{"compound": "MoPt2Ge3", "space_group": "Pmc21", "system": "neutral Pt vacancy (10-fold site), 24-atom supercell, referenced to the pure elements", "method": "SevenNet-0 (machine-learned potential)", "remark": "doubtful: it relaxed to a cell whose proportions differ from the given one's by over 8%", "defect formation enthalpy ΔHf [eV]": 0.9}
{"compound": "Al4P3As", "space_group": "P3m1", "method": "PET-OMat-S+D3(BJ) (machine-learned potential)", "lowest zone-center optical phonon frequency (negative if imaginary) [cm^-1]": 64.45}